{"compound": "6H-zinc sulfide", "space_group": "P63mc, hexagonal", "system": "P63mc before relaxation", "expt.": "ZnS (phase not stated): formation enthalpy -48.5 kcal/mol (298 K)", "method": "PBE", "E_form [eV atom⁻¹]": -0.8}